According to r²SCAN, missing O atom with F added, near the boundary of amorphous La2O3 on amorphous SiO2 (0.3 Å into the amorphous SiO2 from interface 1) (remark: one site in one model; includes a wider rearrangement of the stack; its depth differs with its charge; not checked against measurements) has an energy to release F to an interstitial site 4.8 Å into amorphous SiO2, Fermi level at the CBM of amorphous La2O3 of 0.93 eV.